Simulation summary

Crystal & System & Method & Remark & Highest harmonic wavenumber of H [cm-1] & Bader charge of H [e] \\
\hline
hydrogen substituting for oxygen (H_O) in a-InGaZnO₄ at a low density of 5.24 g/cm³ & charge -1, with H bonded to Ga at 1.69 Å, Ga at 1.82 Å, and 2.59 Å from the nearest O & r2SCAN meta-GGA & a learned potential made the glass; this method's wavenumbers just missed their lab check & 1442 & -0.47 \\